DFT results

| Crystal | System | Method | Remark | Result |
|---|---|---|---|---|
| clean C54-TiSi2(001) | reaction butanal → C4H7O* + H* (by C-H scission), 1.57 nm² cell | rev-vdW-DF2//r2SCAN+rVV10 | r2SCAN+rVV10 missed its lab check on barriers; other bonds change too; the slab has a lower form | ΔE_TS (vs. separated reactants) -1.56 eV |
| methylated a-SiO2 (SiOCH model) with 2.8 Si-CH3 and 1.4 OH per nm² | reaction O-H* + Ru(tmm)(CO)3 → O-Ru(CO)3(tmm·H)* (Ru(tmm)(CO)3 = tricarbonyl(trimethylenemethane)ruthenium) at a full inhibitor layer of butyl(dimethylamino)dimethylsilane (bound by SiMe2(nBu)(NMe2) + H* → SiC6H15* + C2H7N; 0.7 per nm²), 1.45 nm² cell | optB88-vdW//r2SCAN+rVV10 | not checked against measurements; a higher saddle may lie on the way; an unconfirmed saddle; one patch of a glass that a learned potential made; the slab may have a lower form | ΔE_TS (vs. separated reactants) 0.70 eV; surface reaction barrier starting from the adsorbed state 1.53 eV; shift of the transition-state energy by the inhibitor, inhibited less uninhibited surface, each at its best site 0.48 eV |
| bare ruthenium(0001) | reaction HfI4 → HfI3* + I* at a full inhibitor layer of butylphosphonic acid (bound by BuPO3H2 → PC4H10O3* + ½ H2; 5.7 per nm²), less one molecule per cell,, 1.57 nm² cell | rev-vdW-DF2//r2SCAN+rVV10 | not checked against measurements; from a constrained structure, not a true saddle; includes a rearrangement of the surface; the inhibitors move aside, over an unknown barrier; the reference layer relaxed to a lower form; the top may be a constrained point on the way into the layer | ΔE_TS (vs. separated reactants) 1.96 eV; shift of the transition-state energy by the inhibitor, inhibited less uninhibited surface, each at its best site 6.89 eV |
| bare W(110) | reaction [C7H18NSi]* + Hf(NMe2)4 → NMe2* + [C7H18NSi]Hf(NMe2)3* (Hf(NMe2)4 = tetrakis(dimethylamido)hafnium) at a full inhibitor layer of (diethylamino)trimethylsilane (bound by SiMe3(NEt2) → SiC7H18N* + ½ H2; 2.0 per nm²), 1.48 nm² cell | rev-vdW-DF2//r2SCAN+rVV10 | not checked against measurements; an unconfirmed saddle | ΔE_TS (vs. separated reactants) 1.81 eV |
| amorphous Al2O3 with 7.2 OH per nm² | reaction O-[C2H6ClSi]* + MoCl5 → O-MoCl4* + [C2H6ClSi]Cl at a full inhibitor layer of dichlorodimethylsilane (bound by SiMe2Cl2 + H* → SiC2H6Cl* + HCl; 3.6 per nm²), less one molecule per cell,, 1.11 nm² cell | rev-vdW-DF2//r2SCAN+rVV10 | not checked against measurements; an unconfirmed saddle; one patch of a glass that a learned potential made; the slab has a lower form | ΔE_TS (vs. separated reactants) 0.82 eV; surface reaction barrier starting from the adsorbed state 1.38 eV |
| amorphous TiO2 with 4.1 OH per nm² | reaction O-[C3H9Si]* + MoCl5 → O-MoCl4* + [C3H9Si]Cl at a full inhibitor layer of (dimethylamino)trimethylsilane (bound by SiMe3(NMe2) + H* → SiC3H9* + C2H7N; 3.4 per nm²), 1.46 nm² cell | HSE06-D3(BJ)//r2SCAN+rVV10 | not checked against measurements; a surface atom is drawn up, over an unknown barrier; an unconfirmed saddle; one patch of a glass that a learned potential made; other bonds change too | ΔE_TS (vs. separated reactants) 0.20 eV; surface reaction barrier starting from the adsorbed state 0.86 eV |
| borophosphosilicate glass with three B and two P to 14 Si (modelled as Si28B6P4O75) | reaction P=O + NH3 → P(NH2)-OH of one molecule with one P=O bond, at one 1.45 Å bond picked as typical, with the attacked P bonded to O at 1.45, O at 1.56, O at 1.57 and O at 1.58 Å, and the double bond's O to 1 P | rev-vdW-DF2 on r2SCAN+rVV10 geometries | barely checked against measurements; the glass is a bond-switching model; probably about 0.2 eV too low, to judge by coupled cluster on molecules | energy of the transition state with respect to the separated reactants (free molecule and glass) 1.31 eV; energy barrier relative to the most stable pre-reaction complex at the bond 1.65 eV |
| wurtzite CoO(0001) with 5.7 bridging OH per nm² (a model of cobalt's native oxide) | reaction O-H* + Ru(EtCp)2 → O-Ru(EtCp)* + EtCpH (Ru(EtCp)2 = bis(ethylcyclopentadienyl)ruthenium) at a full inhibitor layer of aniline (bound by aniline + OH* → C6H6N* + H2O; 3.6 per nm²), less one molecule per cell,, 1.40 nm² cell | rev-vdW-DF2//r2SCAN+rVV10 | not checked against measurements; the reference layer relaxed to a lower form; this method nearly closes the oxide's gap | ΔE_TS (vs. separated reactants) 2.33 eV; surface reaction barrier starting from the adsorbed state 3.33 eV; shift of the transition-state energy by the inhibitor, inhibited less uninhibited surface, each at its best site 1.29 eV; adsorbed-product state energy with respect to the isolated reactants 0.86 eV; reaction energy between isolated reactants and isolated products 1.44 eV |
| OH-terminated amorphous HfO2 (6.7 OH nm⁻²) | reaction [CH3S]* + HfCp(NMe2)3 → NMe2* + [CH3S]Hf(C5H5)(NMe2)2 (HfCp(NMe2)3 = (cyclopentadienyl)tris(dimethylamido)hafnium) at a full inhibitor layer of methanethiol (bound by MeSH + OH* → CH3S* + H2O; 3.3 per nm²), 1.19 nm² cell | ωB97M-V//r2SCAN+rVV10 | not checked against measurements; from a constrained structure, not a true saddle; one patch of a glass that a learned potential made; the true top may be higher | ΔE_TS (vs. separated reactants) -0.52 eV; surface reaction barrier starting from the adsorbed state 0.65 eV |
| amorphous Si4O5N2 network | reaction Si-N + HF → Si-F + H-N of one molecule with one Si-N bond, at one 1.71 Å bond picked as typical, with the attacked Si bonded to 1 O and 3 N, and the leaving N to 3 Si at angles of 113° and 119° to the bond | r2SCAN on r2SCAN+rVV10 geometries | barely checked against measurements; a learned potential made the glass; probably about 0.2 eV too low, to judge by coupled cluster on molecules; the attacked bond doesn't fully break | energy of the transition state with respect to the separated reactants (free molecule and glass) 1.18 eV; energy barrier relative to the most stable pre-reaction complex at the bond 1.55 eV |
| bare (100) face of TiN | reaction [C2H3O2]* + Zr(NMe2)4 → NMe2* + [C2H3O2]Zr(NMe2)3* (Zr(NMe2)4 = tetrakis(dimethylamido)zirconium) at a full inhibitor layer of acetic acid (bound by AcOH → C2H3O2* + ½ H2; 5.6 per nm²), less one molecule per cell,, 1.78 nm² cell | r2SCAN+rVV10 | not checked against measurements; the top may be a constrained point on the way into the layer | ΔE_TS (vs. separated reactants) -0.61 eV |
| a-Si3N4 slab terminated by NH2 (4.3 nm⁻²) and NH (4.3 nm⁻²) | reaction APTES → SiC9H23NO3* (in which the surface's N-Si bond parts; APTES = (3-aminopropyl)triethoxysilane), 1.16 nm² cell | rev-vdW-DF2//r2SCAN+rVV10 | r2SCAN+rVV10 missed its lab check on barriers; its edge-sharing tetrahedra may be unusually reactive; one patch of a glass that a learned potential made; the slab has a lower form | ΔE_TS (vs. separated reactants) 0.22 eV |
| bare copper(111) | reaction Ru(tmm)(CO)3 → Ru(CO)3* + tmm* (Ru(tmm)(CO)3 = tricarbonyl(trimethylenemethane)ruthenium) at a full inhibitor layer of aniline (bound by aniline → C6H6N* + ½ H2; 5.4 per nm²), 1.48 nm² cell | r2SCAN+rVV10 | not checked against measurements; a structure isn't fully relaxed; a surface atom is drawn up, over an unknown barrier; from a constrained structure, not a true saddle; its electronic state is in doubt | ΔE_TS (vs. separated reactants) 3.33 eV; surface reaction barrier starting from the adsorbed state 3.70 eV; shift of the transition-state energy by the inhibitor, inhibited less uninhibited surface, each at its best site 3.86 eV |
| hydroxylated monoclinic ZrO2(-111), with 4.5 bridging OH per nm² | reaction Ru(tmm)(CO)3 → Ru(tmm)(CO)2* + CO (Ru(tmm)(CO)3 = tricarbonyl(trimethylenemethane)ruthenium) at a full inhibitor layer of acetic acid (bound by AcOH + OH* → C2H3O2* + H2O; 4.5 per nm²), 1.33 nm² cell | optB88-vdW//r2SCAN+rVV10 | not checked against measurements; from a constrained structure, not a true saddle | ΔE_TS (vs. separated reactants) 2.65 eV; surface reaction barrier starting from the adsorbed state 3.55 eV; shift of the transition-state energy by the inhibitor, inhibited less uninhibited surface, each at its best site 2.02 eV |
| bare Mo(110) | reaction Si(OH)(OtBu)3 → Si(OtBu)3* + OH* (Si(OH)(OtBu)3 = tris(tert-butoxy)(hydroxy)silane), 1.12 nm² cell | optB88-vdW//r2SCAN+rVV10 | r2SCAN+rVV10 missed its lab check on barriers; crowded by its periodic images | ΔE_TS (vs. separated reactants) -1.72 eV |
| amorphous MoO3 with 4.1 OH per nm² (a model of molybdenum's native oxide) | reaction O-H* + HfCl4 → O-HfCl3* + HCl at a full inhibitor layer of aniline (bound by aniline + OH* → C6H6N* + H2O; 2.7 per nm²), less one molecule per cell,, 1.46 nm² cell | optB88-vdW//r2SCAN+rVV10 | not checked against measurements; from a constrained structure, not a true saddle; one patch of a glass that a learned potential made | ΔE_TS (vs. separated reactants) -0.89 eV; surface reaction barrier starting from the adsorbed state 0.52 eV; shift of the transition-state energy by the inhibitor, inhibited less uninhibited surface, each at its best site -0.23 eV |
| Cu2O(100) with 5.6 bridging OH per nm² (a model of copper's native oxide) | reaction Ru(EtCp)2 → C14H17Ru* + H* (by C-H scission, and then H2O leaves to the gas; Ru(EtCp)2 = bis(ethylcyclopentadienyl)ruthenium) at a full inhibitor layer of acetylacetone (enol) (bound by Hacac + OH* → C5H7O2* + H2O; 2.8 per nm²), 1.43 nm² cell | r2SCAN+rVV10 | not checked against measurements | ΔE_TS (vs. separated reactants) 2.20 eV; surface reaction barrier starting from the adsorbed state 2.84 eV; shift of the transition-state energy by the inhibitor, inhibited less uninhibited surface, each at its best site 1.69 eV; adsorbed-product state energy with respect to the isolated reactants 1.43 eV; reaction energy between isolated reactants and isolated products 3.05 eV |
| a-SiC:H with 42 at.% H (modeled as Si40C44H60) | reaction Si-CH3 + H2O → Si-OH + CH4 of one molecule with one Si-CH3 bond, at one 1.89 Å bond picked as typical, with the attacked Si bonded to 4 C, and the leaving C to 3 H and 1 Si at angles of 104°, 109° and 122° to the bond | rev-vdW-DF2 on r2SCAN+rVV10 geometries | barely checked against measurements; the glass is a bond-switching model; probably about 0.2 eV too low, to judge by coupled cluster on molecules | energy of the transition state with respect to the separated reactants (free molecule and glass) 2.00 eV; energy barrier relative to the most stable pre-reaction complex at the bond 2.36 eV |
| a-Si2N2O (NH2: 1.7 nm⁻², OH: 3.4 nm⁻², NH: 3.4 nm⁻²) | reaction N-H* + MoCl5 → N-MoCl4* + HCl at a full inhibitor layer of (dimethylamino)trimethylsilane (bound by SiMe3(NMe2) + H* → SiC3H9* + C2H7N; 2.5 per nm²), 1.18 nm² cell | rev-vdW-DF2//r2SCAN+rVV10 | not checked against measurements; its edge-sharing tetrahedra may be unusually reactive; one patch of a glass that a learned potential made; the slab has a lower form | ΔE_TS (vs. separated reactants) 0.20 eV; surface reaction barrier starting from the adsorbed state 0.73 eV; shift of the transition-state energy by the inhibitor, inhibited less uninhibited surface, each at its best site 0.57 eV; reaction energy between isolated reactants and isolated products 0.48 eV |
| amorphous Ta2O5 with 4.7 OH per nm² | reaction O-H* + MoO2Br2 → O-MoO2Br* + HBr, 1.27 nm² cell | optB88-vdW//r2SCAN+rVV10 | r2SCAN+rVV10 missed its lab check on barriers; a lower path may exist; one patch of a glass that a learned potential made; the slab has a lower form | ΔE_TS (vs. separated reactants) -0.97 eV |
| Si(100)-(2×1), with one H on each dimer atom, carrying the product of MoO2Br2 → MoOBr2(H)* + O* (with what it took from the surface in brackets) | reaction MoHOBr2* + H2 → MoH2OBr* + HBr, 1.18 nm² cell | HSE06-D3(BJ)//r2SCAN+rVV10 with a ωB97M-V cluster correction | not checked against measurements | ΔE_TS (vs. separated reactants) 0.74 eV; adsorbed-product state energy with respect to the isolated reactants 0.18 eV; reaction energy between isolated reactants and isolated products 0.43 eV; E_des of the gaseous product 0.25 eV |